{"compound": "Tl2PbF6", "space_group": "P-3m1", "method": "DFT-HSE06", "E_form [eV atom⁻¹]": -1.97}
{"compound": "GeMg4Ni2O8", "space_group": "I4/mmm", "method": "a study of an altermagnet's splitting in HSE06 (with r²SCAN's k-mesh correction)", "remark": "from a coarse k-mesh", "HSE06-calculated average altermagnetic (AM) splitting of opposite-spin bands [eV]": 0.068}